First-principles data

Ta3W2Ru (P4/mmm, No. 123) was studied in PET-OMAD-S (machine-learned potential), where its min. optical phonon freq. at Γ (imag. as negative) equals 76.98 cm^-1. Within r2SCAN, the Rh4Co (100) surface (C2/m, No. 12) (11.4 Å slab) is found to have a magnetic moment of 0.8 μB/atom. Within HISS, a (001)-oriented slab of Mg6Pt5Ag (approximately 14 Å in thickness, {101}-oriented in the parent tetragonal frame, cadmium in place of the outermost magnesium) is found to have a DOS near EF (about ±0.2 eV) of 0.233 states/eV per atom. Within r2SCAN, manganese-site beryllium in Heusler MnCo2Ge (1 of 8 replaced) is found to have a DOS near EF (about ±0.4 eV) of 0.448 states/eV per atom, an electron spin polarization in an energy window around EF of 32.73 %, a total spin magnetic moment of the cell of 35.69 μB and a largest atomic spin magnetic moment of 3.230 μB. the Zn2SiF8 (100) surface (C2/m, No. 12) (8.7 Å slab) was studied in r2SCAN, where its E_vac − E_VBM equals 8.8 eV. the MnFeSi (10-10) surface (P-62m, No. 189) (21.8 Å slab) was studied in HSE06, where its magnetic moment equals 1.8 μB/atom. Within r2SCAN, the (100) surface of YCu2Ga2 (P4/nmm) (6.1 Å film) is found to have a γ_surf of 1.5 J m-2. A neutral vacancy on the aluminum sublattice in LiAlSe2 (Pna21, No. 33) (32-site supercell) was studied in LDA, where its total spin magnetic moment of the cell equals 1 μB and its largest atomic spin magnetic moment equals 0.370 μB. the Ti2Mo2Ru (110) surface (I4/mmm, No. 139) (4.4 Å slab) was studied in rMS-RPBEl, where its calculated energy gap equals 0.0 eV. Within HSE06, nitrogen-site oxygen (site 2 of 8) in HfW3Mo4N8 (Pm, No. 6) (1 of 16 replaced) is found to have a DOS near EF (about ±0.4 eV) of 0.255 states/eV per atom. Within r2SCAN, Ir substituting for Ge in alpha-cristobalite GeO2 (P41212) (1 in 8) (remark: doubtful) is found to have a substitution energy E_sub of 5.4 eV. Within HSE06, the HfV2P (100) surface (Cmcm, No. 63) (6.7 Å slab) (remark: doubtful: it includes the strain energy of another functional's geometry) is found to have a γ_surf of 2.8 J m-2. TiMn2Pt3 (Cmmm, No. 65) was studied in PBEsol (remark: not the ground state; without LO-TO splitting), where its ω_max(Γ) equals 288 cm^-1. Within HSE06, the Ag4Al (110) surface (I4/m, No. 87) (13.5 Å slab) is found to have an E_vac − EF of 4.0 eV. A (110)-oriented slab of AuBi (~10 Å thick) was studied in HISS+SOC (remark: doubtful), where its E_vac − EF equals 4.5 eV. Within r2SCAN+D3(BJ)+SOC, carbon-site selenium in Zr3AlC2 MAX phase (1 of 12 replaced) is found to have a DOS near EF (about ±0.4 eV) of 0.288 states/eV per atom. Within PBEsol+D3(BJ), the fcc Ag (311) surface (7.3 Å slab) is found to have a DOS near EF (about ±0.2 eV) of 0.269 states/eV per atom. The (101) surface of Hf2Ge (I4/mcm) (10.2 Å film) was studied in PBEsol, where its γ_surf equals 2.2 J m-2. Sulfur-site selenium in Nb3S (C2, No. 5) (1 of 8 replaced) was studied in r2SCAN, where its DOS near EF (about ±0.4 eV) equals 0.591 states/eV per atom. Within HSE06, the MgAgCu2 (100) surface (I4/mmm, No. 139) (3.8 Å slab) is found to have a DOS near EF (about ±0.2 eV) of 0.345 states/eV per atom. Within r2SCAN, the CaAuSb (10-10) surface (P63mc, No. 186) (12.1 Å slab) is found to have a ⟨dNN⟩ of 2.835 angstrom, a height difference between the highest and lowest nuclei in the film of 10.80 angstrom and a shortest interatomic contact of 2.658 angstrom. The (001) surface of Au5Ag6Zn (Immm) (18.1 Å film) was studied in r2SCAN, where its calculated energy gap equals 0.0 eV. Within PBEsol, Y2Mo2Ge2C (C2/m, No. 12) (remark: without LO-TO splitting) is found to have an ω_max(Γ) of 739 cm^-1. Zirconium-site tungsten in ZrTa2Si2 (P4/mbm, No. 127) (1 of 6 replaced) was studied in r2SCAN, where its substitution energy E_sub equals 1.6 eV.